Computed values

HfSi2N4 [No. 6] (with the lattice vectors of GeSi2N4) was studied in HSE06@PBE, where its computed band-gap energy equals 3.50 eV.